Computed values

HSE06 at r2SCAN's lattice run on HfSiO4 [I4_1/amd, tetragonal], Al_Si–F_O pair, charge 0, Cs symmetry finished: interatomic distance d_Al–O from the defect Al, averaged over 3 adjacent O atoms = 1.701 angstrom, fluorine–aluminum bond distance in the defect center = 1.762 angstrom